First-principles data

cubic Ni3Si (trinickel silicide) (space group Pm-3m), one Ar atom captured by the Ni monovacancy, Ar next to 11 Ni and 1 Si, one Si atom moved from its own site to a site of Ni by r2SCAN -> minimum Ar-Ni distance 2.40 Å, minimum Ar-Si distance 2.77 Å, distance from Ar to the nearest ideal Si lattice site (vacant) 0.27 Å